First-principles data

With PET-OMAD-S (machine-learned potential), we obtain for a neutral native S interstitial (S_i) in Mg6S5Se [No. 156] (relative to the pure elements, supercell of 36 atoms) a defect formation energy of 1.10 eV. With GGA-PBEsol, we obtain for a neutral Zr-on-Hf antisite in HfZr3CN3 [R3m] (32-atom cell, from the pure elements) a defect formation energy of 0.06 eV. With PET-MAD-S 1.6 (machine-learned potential), we obtain for the (110) surface plane of AlScGaN3 [No. 107] (d_slab = 6.5 Å) a surface energy of 1.20 J/m². Calculations on the (110) surface plane of cubic double perovskite Ba2CaMoO6 (d_slab = 12.0 Å) with PET-MAD-S 1.6+D3(BJ) (machine-learned potential) yield a surface energy of 1.27 J/m². Calculations on a sheet of Ti3SnS8 [P-3m1] (2 layers) with optB88-vdW yield a cleavage energy of 0.44 J/m². Calculations on a Mo atom occupying a Zr lattice site (Mo_Zr) in ZrTa4C5 [No. 166] (substituted fraction x = 1/4) with rev-vdW-DF2 (remark: doubtful: it includes the strain energy of another functional's geometry) yield a substitution energy of 2.25 eV. Calculations on K3Mg2CdF9 [P-3m1] with PET-MAD-S 1.6 (machine-learned potential) yield a shear modulus (Hill average) of 37.73 GPa, a Young's modulus (Hill average) of 96.60 GPa, a highest zone-centre vibration of the computed cell of 556.2 cm⁻¹, an energy of mixing from KMgF3 and KCdF3 in the Pm-3m structure of 0.092 meV/atom, a Poisson's ratio (Hill average) of 0.280 and a longitudinal speed of sound in a polycrystal of 5.860 km/s. With HSE06+D4, we obtain for a neutral Al antisite on the P site (Al_P) in AlGaNP [No. 160] (periodic cell with 28 atoms) a calculated widest gap near the Fermi level of 0.825 eV and a calculated gap between filled and empty levels of 0.825 eV.